Simulation summary

| Compound | Symmetry | System | Method | Surface energy [J/m²] |
|---|---|---|---|---|
| hafnium tungsten rhenium nitride (HfWRe2N6) | Amm2, orthorhombic | (102) surface | DFT (r2SCAN) | 2.64 |